DFT results

formula	system	functional	remark	C_Q (e²qQ/h) of ¹⁷O [MHz]	EFG asymmetry parameter η
amorphous InGaZnO<sub>4</sub> with a low mass density of 5.24 g cm⁻³	O atom (bonded to 1 In, 1 Ga and 2 Zn at 1.87 to 2.09 Å), pristine, quenched model 6	DFT-r2SCAN	such values missed their lab check; a learned potential made the glass	3.24	0.18